DFT results

Within TASK on r2SCAN geometries, rutile GeO2 (P42/mnm) containing 1.5×10²¹ cm⁻³ substitutional Nb on Ge sites (4.17% site fraction) (neutral dopants in a periodic supercell, undoped r2SCAN lattice parameters, without SOC) (remark: not checked against measurements) is found to have a calculated average energy above Ev of the dopant-induced gap band in the majority-spin channel of 2.75 eV, a calculated E_bottom(in-gap impurity band, majority spin) − EV of 2.74 eV, a calculated height of the majority-spin in-gap dopant band top above the VB edge of 2.76 eV, a fractional occupancy f of the majority-spin impurity band within the gap of 100 %, a weight of the majority-spin in-gap impurity states on the Nb site of 80 % and a percentage of the dopant-induced majority-spin band in the gap residing on the atoms next to niobium of 4 %. P_Ge-Al_Ge in alpha-quartz GeO2 (P3_121) (lowest-energy configuration for each charge state) was studied in DFT-HSE06 (remark: the supercell may bias an open shell's anisotropy; its two charges lie on unlike sites or axes; not checked against measurements), where its ε(+1/0) − E_VBM at ΔV/V = -1.5% (hydrostatic) equals 0.840 eV, its ε(+1/0) − E_VBM at ΔV/V = +1.5% (hydrostatic) equals 0.824 eV, its Fermi level above EV at which the stable charge state changes between +1 and 0, with -2% biaxial strain in the (001) plane equals 0.851 eV, its Fermi level above EV at which the stable charge state changes between +1 and 0, with +2% biaxial strain in the (001) plane equals 0.791 eV, its (+1/0) charge transition level above the VBM at -1% strain under uniaxial stress along [100], most favorable defect orientation equals 0.837 eV and its (+1/0) charge transition level above the VBM at +1% strain under uniaxial stress along [100], most favorable defect orientation equals 0.819 eV. an isolated slab with 8 metal-atom layers built from bulk antipolar Pbca HfO2 in the (201) orientation (3 adsorbed H2O per face per 74 Å² surface unit cell, indices based on a 10.0 × 5.2 × 5.0 Å unit cell) was studied in r2SCAN+rVV10 (remark: not checked against measurements; sensitive to the arrangement of H), where its (d_7,8 − d_bulk)/d_bulk for cation planes numbered from the face with higher E_vac equals -6.3 %. V_O near the a-La2O3/a-HfO2 interface (5.4 Å from interface 1 in a-HfO2, coordinated by 3 Hf) was studied in DFT-r2SCAN (remark: one site in one model; the carrier is trapped on other atoms nearby; the same calculation in HSE06 missed its lab check), where its U_eff (q = -1) equals -0.57 eV.